DFT results

Task: estimate the PBEsol result for Si: silicon with 1 Cu and 2 H added, and 1 Si removed, in charge state −1, structure b56d58.
Answer: relative energy (starting structure = 0) -1.97 eV

Task: estimate the r2SCAN meta-GGA result for HfO2: monoclinic HfO2 with 1 Al and 1 H added, and 1 Hf and 2 O removed, structure b11b57.
Answer: relative energy (starting structure = 0) -0.36 eV

Q: What does PBEsol give for Al2O3: α-Al2O3 with 3 H added, in charge state +1, structure d0aaad?
A: The relative energy (starting structure = 0) is -2.10 eV.

Q: What does PBEsol give for GaN: GaN with 2 N and 2 H added, in charge state +2, structure 164a70?
A: The relative energy (starting structure = 0) is -3.46 eV.

Task: estimate the r2SCAN meta-GGA result for SiC: 4H-SiC with 1 C, 2 N and 1 P added, and 3 Si removed, structure fa2999.
Answer: relative energy (starting structure = 0) -14.27 eV

Q: What does PBEsol give for MoSe2: monolayer MoSe2 with 1 F, 2 Mo, 1 O and 2 H added, structure 6dc969?
A: The relative energy (starting structure = 0) is -0.70 eV.

Q: What does PBEsol give for SiO2: α-quartz with 1 N, 2 Na and 2 H added, and 1 O removed, in charge state +1, structure 1f75c6?
A: The relative energy (starting structure = 0) is -2.54 eV.